Computed values

Compound	Symmetry	Case	lab value	Functional	Remark	Formation energy from the elements [eV per atom]
CoSi2	I4/mcm	-	CoSi2 (CaF2 type, Fm-3m): formation enthalpy -23.6 kcal/mol (298 K)	SevenNet-l3i5 (machine-learned potential)	-	-0.34
TaFe2Pt	P4/mmm	-	-	PET-OMat-S (machine-learned potential)	-	-0.32
Hf2Al3	Fdd2	-	-	MACE-MPA-0 (machine-learned potential)	-	-0.42
Zr2SnPt	Amm2	1 + 1 superlattice	-	HSE06	doubtful: it includes the strain energy of another functional's geometry	-0.81
LaSCl	P4/nmm	-	-	r2SCAN	-	-2.59
KAuAl2O4	P-3m1	2 + 2 superlattice	-	MACE-MPA-0 (machine-learned potential)	-	-2.09
Mn2C	I4/mcm	-	-	r2SCAN	doubtful: it includes the strain energy of another functional's geometry	0.36
TiNbC	P-3m1	4 + 4 superlattice	-	PBEsol	-	-0.61
TaCo2	Fd-3m	-	-	SevenNet-0 (machine-learned potential)	-	-0.25
Ag4Si2TeSSe4	Pmc21	2 + 2 superlattice	-	mBEEF	doubtful: it includes the strain energy of another functional's geometry	-0.27
TiCo2Pt	P4/mmm	-	-	PET-OMat-S (machine-learned potential)	-	-0.52
NbAs	I41md	-	-	PBEsol	-	-0.76
VMoGe4	Cmmm	1 + 1 superlattice	-	optPBE-vdW	-	-0.06
Hf2CTe	R3m	-	-	RPA@r2SCAN	-	-0.91
Mo2RuPtSi2	P21/c	2 + 2 superlattice	-	HSE06	-	-0.52
MgZn3Hg2TeSSe4	Cm	1 + 1 superlattice	-	PBEsol	-	-0.53
In2AsP	Cm	-	-	LAK	-	-0.45
Ta2Nb2C3	R3m	4 + 4 superlattice	-	PET-OMat-S (machine-learned potential)	-	-0.61
HfZrFe7	Cm	1 + 1 superlattice	-	PET-OMat-S (machine-learned potential)	-	-0.18
NaLiPbGeBr3Cl3	R3	2 + 2 superlattice	-	PET-OMat-S (machine-learned potential)	-	-1.33
HfPb2	Cmcm	-	-	r2SCAN	-	0.08
Ta4W2TiAl	P4/mmm	1 + 1 superlattice	-	LDA	doubtful: it includes the strain energy of another functional's geometry	-0.05
Zr2CuP2	P63/mmc	-	-	MS2	doubtful: it includes the strain energy of another functional's geometry	-1.08
LaRhBN	P4/nmm	-	-	r2SCAN	-	-1.28